Calculated properties

compound & symmetry & functional & result \\
\hline
PdCrIrO6 & No. 163 & r²SCAN & nearest neighbours (Cr–O) 1.91 Å; nearest neighbours (Ir–O) 1.95 Å; nearest neighbours (Pd–O) 2.06 Å \\
Y2InN & P63/mmc & r²SCAN & nearest neighbours (Y–N) 2.44 Å; nearest neighbours (Y–In) 3.30 Å \\
Tm2Cu(SO4)2(TeO3)2 & No. 2 & r²SCAN+U & nearest neighbours (S–O) 1.46 Å; nearest neighbours (Te–O) 1.88 Å; nearest neighbours (Cu–O) 1.94 Å; nearest neighbours (Tm–O) 2.22 Å \\
LaZrN2 & No. 166 & r²SCAN & nearest neighbours (Zr–N) 2.30 Å; nearest neighbours (La–N) 2.62 Å \\
Hf2C & No. 164 & r²SCAN & nearest neighbours (Hf–C) 2.27 Å \\
NiIrSe6 & No. 2 & r²SCAN & nearest neighbours (Ni–Se) 2.30 Å; nearest neighbours (Se–Se) 2.31 Å; nearest neighbours (Ir–Se) 2.47 Å \\
La2RhAl3 & No. 166 & r²SCAN & nearest neighbours (Rh–Al) 2.80 Å; nearest neighbours (La–Al) 3.28 Å \\
KSr2USe5 & No. 71 & r²SCAN+rVV10 & nearest neighbours (U–Se) 2.64 Å; nearest neighbours (Sr–Se) 3.03 Å; nearest neighbours (K–Se) 3.81 Å \\
ScAu2Ge & No. 63 & r²SCAN & nearest neighbours (Au–Ge) 2.61 Å; nearest neighbours (Sc–Ge) 2.95 Å \\
Am7O12 & No. 148 & r²SCAN & nearest neighbours (Am–O) 2.22 Å \\
Pt2Mo-type VNi2 & No. 71 & r²SCAN & nearest neighbours (Ni–Ni) 2.49 Å; nearest neighbours (V–Ni) 2.50 Å \\
C8H9N5O2S & No. 2 & r²SCAN+rVV10 & nearest neighbours (H–N) 1.01 Å; nearest neighbours (C–H) 1.08 Å; nearest neighbours (N–N) 1.12 Å; nearest neighbours (C–N) 1.32 Å; nearest neighbours (C–C) 1.38 Å; nearest neighbours (O–S) 1.44 Å \\
C20H28CuNa2O26 & No. 12 & r²SCAN+rVV10 & nearest neighbours (H–O) 0.97 Å; nearest neighbours (H–C) 1.08 Å; nearest neighbours (C–O) 1.22 Å; nearest neighbours (C–C) 1.39 Å; nearest neighbours (Cu–O) 1.97 Å; nearest neighbours (Na–O) 2.27 Å \\
Sr3Cu3(PO4)4 & No. 15 & r²SCAN & nearest neighbours (P–O) 1.51 Å; nearest neighbours (Cu–O) 1.91 Å; nearest neighbours (Sr–O) 2.46 Å \\
Co3Ni2Ir2 & No. 12 & r²SCAN & nearest neighbours (Co–Ni) 2.44 Å; nearest neighbours (Co–Co) 2.45 Å; nearest neighbours (Co–Ir) 2.54 Å \\
Rb2Pt(OH)6 & No. 147 & r²SCAN+rVV10 & nearest neighbours (O–H) 0.98 Å; nearest neighbours (Pt–O) 2.03 Å; nearest neighbours (Rb–O) 2.88 Å \\
Sc8PTe4S3 & R-3m & r²SCAN & nearest neighbours (Sc–P) 2.58 Å; nearest neighbours (Sc–S) 2.60 Å; nearest neighbours (Sc–Te) 2.98 Å \\
RbYTe4 & No. 125 & r²SCAN+rVV10 & nearest neighbours (Te–Te) 2.80 Å; nearest neighbours (Y–Te) 3.20 Å; nearest neighbours (Rb–Te) 3.74 Å \\
C7H11LaN10O6 & I212121 & r²SCAN+rVV10 & nearest neighbours (O–H) 0.97 Å; nearest neighbours (C–H) 1.08 Å; nearest neighbours (C–O) 1.26 Å; nearest neighbours (N–N) 1.31 Å; nearest neighbours (C–N) 1.33 Å; nearest neighbours (La–O) 2.41 Å \\
Er(HSO4)3 & P21/c & r²SCAN & nearest neighbours (H–O) 0.99 Å; nearest neighbours (S–O) 1.44 Å; nearest neighbours (Er–O) 2.23 Å \\
KNbWO6 & No. 46 & r²SCAN & nearest neighbours (W–O) 1.76 Å; nearest neighbours (Nb–O) 1.90 Å; nearest neighbours (K–O) 2.73 Å \\
Ta3InB2 & No. 194 & r²SCAN & nearest neighbours (Ta–B) 2.20 Å; nearest neighbours (Ta–In) 3.03 Å \\
Ca4ScS5 & No. 139 & r²SCAN & nearest neighbours (Sc–S) 2.65 Å; nearest neighbours (Ca–S) 2.73 Å \\
CaIr3Ge2 & No. 191 & r²SCAN & nearest neighbours (Ir–Ge) 2.49 Å; nearest neighbours (Ca–Ge) 3.25 Å \\
vanadium(V) oxide & No. 1 & r²SCAN+rVV10 & nearest neighbours (V–O) 1.60 Å \\
YCo6P4 & No. 187 & r²SCAN & nearest neighbours (Co–P) 2.22 Å; nearest neighbours (Y–P) 2.77 Å \\
FeNiRhZn & No. 216 & r²SCAN & nearest neighbours (Fe–Ni) 2.53 Å; nearest neighbours (Fe–Rh) 2.53 Å; nearest neighbours (Ni–Zn) 2.53 Å \\
C5H6AgN3O3 & No. 1 & r²SCAN+rVV10 & nearest neighbours (N–H) 1.01 Å; nearest neighbours (C–H) 1.08 Å; nearest neighbours (O–N) 1.24 Å; nearest neighbours (C–N) 1.34 Å; nearest neighbours (C–C) 1.38 Å; nearest neighbours (Ag–N) 2.18 Å \\
BaCaBi4O8 & No. 160 & r²SCAN & nearest neighbours (Bi–O) 2.18 Å; nearest neighbours (Ca–O) 2.37 Å; nearest neighbours (Ba–O) 2.55 Å \\
CaCu4Al6 & No. 187 & r²SCAN & nearest neighbours (Cu–Al) 2.44 Å; nearest neighbours (Ca–Al) 3.16 Å \\
Sc10Sn3Sb3 & No. 189 & r²SCAN & nearest neighbours (Sc–Sb) 2.88 Å; nearest neighbours (Sc–Sn) 2.88 Å; nearest neighbours (Sc–Sc) 3.00 Å \\
Ca2NiRh3Si4 & No. 115 & r²SCAN & nearest neighbours (Ni–Si) 2.37 Å; nearest neighbours (Rh–Si) 2.37 Å; nearest neighbours (Ca–Rh) 3.10 Å \\